Computed values

VW4Ge3 (I4/mcm), (101) surface; DFT-r2SCAN; work function 4.47 eV
Mo8Pd7Nb14Se8S32 (R3m, no. 160); DFT-r2SCAN; density 5.75 g/cm³; energy above competing phases 60 meV/atom; cohesive energy 5.01 eV/atom; states at Fermi level 0.22 per eV per atom
Lu7CmMo12O48 (P1, no. 1); DFT-r2SCAN (remark: the magnetic order is undecided); largest atomic moment 6.35 μB; magnetisation 0.06 T; lead of parallel spins over the best other order 0.0 meV per magnetic atom
Y2BaTe4 (I-42d, no. 122); r²SCAN+rVV10; bulk modulus 9 GPa